[HSE] SnNiTeO6 [P-31c, #163] (remark: the magnetic order is undecided): highest magnetic moment on any atom = 1.71 μB, spontaneous magnetization = 0.00 T, ferromagnetic stabilization energy relative to the lowest competing magnetic order = 0.0 meV per magnetic atom
[r2SCAN+U] V2Y5O12 [P-1, #2]: highest magnetic moment on any atom = 0.40 μB, spontaneous magnetization = 0.00 T, ferromagnetic stabilization energy relative to the lowest competing magnetic order = -4 meV per magnetic atom
[r²SCAN] CoMn2V4Si [R-3m, #166]: highest magnetic moment on any atom = 2.68 μB, spontaneous magnetization = 0.09 T, abs(P(EF)) = 1 %
[r2SCAN+U] Mo3Rh2O12 [Cmmm, #65] (remark: the magnetic order is undecided): highest magnetic moment on any atom = 0.63 μB, spontaneous magnetization = 0.01 T, abs(P(EF)) = 24 %, ferromagnetic stabilization energy relative to the lowest competing magnetic order = 0.0 meV per magnetic atom
[r²SCAN] NbTiN2 [P6_3/mmc, #194] (remark: the magnetic order is undecided): highest magnetic moment on any atom = 0.11 μB, spontaneous magnetization = 0.05 T, abs(P(EF)) = 2 %, ferromagnetic stabilization energy relative to the lowest competing magnetic order = 0.8 meV per magnetic atom
[r²SCAN] Gd2YMg2Si3O11N [I-4] (remark: the magnetic order is undecided): highest magnetic moment on any atom = 6.88 μB
[r²SCAN] Ni5Th [P6/mmm, #191]: highest magnetic moment on any atom = 0.40 μB, spontaneous magnetization = 0.19 T, abs(P(EF)) = 49 %, ferromagnetic stabilization energy relative to the lowest competing magnetic order = 16 meV per magnetic atom
[r2SCAN+rVV10] Ca5Sr2Rb2 [P-3m1, #164]: highest magnetic moment on any atom = 0.07 μB, spontaneous magnetization = 0.00 T, abs(P(EF)) = 0.00 %, ferromagnetic stabilization energy relative to the lowest competing magnetic order = -8 meV per magnetic atom
[r²SCAN] PtSnF6 [R-3]: highest magnetic moment on any atom = 1.37 μB, spontaneous magnetization = 0.00 T, ferromagnetic stabilization energy relative to the lowest competing magnetic order = -8 meV per magnetic atom
[r²SCAN] Ni7Th [P-3m1, #164]: highest magnetic moment on any atom = 0.59 μB, spontaneous magnetization = 0.29 T, abs(P(EF)) = 62 %, ferromagnetic stabilization energy relative to the lowest competing magnetic order = 6 meV per magnetic atom
[r²SCAN] Cu2Ni3 [R-3m, #166] (remark: the magnetic order is undecided): highest magnetic moment on any atom = 0.80 μB, spontaneous magnetization = 0.00 T, abs(P(EF)) = 0.00 %, ferromagnetic stabilization energy relative to the lowest competing magnetic order = -2 meV per magnetic atom
[r²SCAN] Al2MnTi [P4/mmm, #123] (remark: the magnetic order is undecided): highest magnetic moment on any atom = 3.15 μB, spontaneous magnetization = 0.60 T, abs(P(EF)) = 30 %, ferromagnetic stabilization energy relative to the lowest competing magnetic order = 1 meV per magnetic atom